[RPBE//PBE0-D3(BJ)] gas-phase reaction Al(CH3O)I2 → AlI2 + CH3O (remark: not checked against measurements): reaction enthalpy at 298 K = 385.4 kJ/mol
[ωB97M-V//PBE0-D3(BJ)] gas-phase reaction CH3C(CH3)NH → CH3CNH + CH3: reaction enthalpy at 298 K = 372.7 kJ/mol
[PBE0-D3(BJ)//ωB97X-D3(BJ)] the gas-phase reaction Ru(tmm)(CO)2 + Si(NH2)(OSiH3)3 → RuH(NHSi(OSiH3)3)(tmm)(CO)2, second reactant: a molecular model of an amino group on oxide; surface modeled: silicon oxynitride; tmm: trimethylenemethane (remark: not checked against measurements; the pair has a much lower bound form, so the molecule may stay on the site instead; a species has a lower, rearranged form; a species is a high-lying triplet, not what would really form): enthalpy of reaction at 298 K = 139.0 kJ/mol
[CCSD(T)//PBE0-D3(BJ)] gas-phase reaction Cd(OEt)2 → CdH(OEt) + MeCHO (remark: not checked against measurements): reaction enthalpy at 298 K = 50.6 kJ/mol
[ωB97M(2)//PBE0-D3(BJ)] gas-phase reaction Rh(MeCp)(cod) + H2 → RhH(cod) + MeCpH, cod: 1,5-cyclooctadiene (remark: not checked against measurements; far from the other functionals): reaction enthalpy at 298 K = 243.0 kJ/mol
[ωB97M(2)//PBE0-D3(BJ)] gas-phase reaction Mo(OiPr)5 → MoH(OiPr)4 + Me2CO (remark: not checked against measurements): reaction enthalpy at 298 K = 171.7 kJ/mol
[r2SCAN-D4//PBE0-D3(BJ)] the gas-phase reaction SnMe3(OMe) → SnHMe3 + HCHO (remark: not checked against measurements): reaction enthalpy at 298 K = 124.9 kJ/mol
[PBE0-D3(BJ)] gas-phase reaction PH2(NMe2) → PH3 + MeN=CH2 (remark: not checked against measurements): reaction enthalpy at 298 K = 88.5 kJ/mol, ΔS of reaction at T = 298 K and p = 1 bar = 149 J/(mol K)